Computed values

Formula & Space group & System & Functional & Remark & Result \\
\hline
amorphous Ga-Zn oxide (Ga:Zn = 1:5) & - & O atom (bonded to 1 Ga and 2 Zn; 3.63 Å from the defect) at interstitial H (charge -1; as H on metal; nearest metals Zn at 1.6 Å, Zn at 1.8 Å, Zn at 1.9 Å, Zn at 3.3 Å and Zn at 3.4 Å) & LAK on r2SCAN geometries & such values missed their lab check; a learned potential made the glass; usually not the lowest form at this charge; the sign means little, as η is near 1 & oxygen-17 quadrupolar coupling C_Q -4.82 MHz \\
SiMe3(OMe) adsorbed on bare NiSi(010), in the setting Pnma, whose b is the shortest axis & - & coverage 0.89 per nm², intact & rev-vdW-DF2 & may include a relaxation of the slab itself; the thin slab distorts; the surface is metastable, as it has a lower form & shortest adsorbate–surface O–Si distance 1.94 Å \\
tetragonal tungsten silicide & I4/mmm & cleavage along the (112) plane, C11b crystal, decohesion between two silicon planes initially 0.67 Å apart & r2SCAN+rVV10 on r2SCAN geometries & not checked against measurements & Griffith work of fracture after relaxation in a 1×1 in-plane cell (both fracture surfaces together) 5.71 J/m²; unrelaxed cleavage energy (total for both faces) 6.53 J/m²; ideal cleavage strength (rigid separation, estimated at the opening where the r2SCAN stress peaks) 46.8 GPa \\
bare Mo(110) & - & reaction MoCl5 → MoCl5* (between the inhibitors) at a full inhibitor layer of butanal (bound by butanal → C4H7O* + ½ H2; 5.9 per nm²), less one molecule per cell,, 1.54 nm² cell & rev-vdW-DF2//r2SCAN+rVV10 & not checked against measurements; the adsorbed precursor is ionized, so this holds only at about one per cell; the inhibitors move aside, over an unknown barrier; the top may be a constrained point on the way into the layer & ΔE‡ (from the adsorbed state) 0.41 eV \\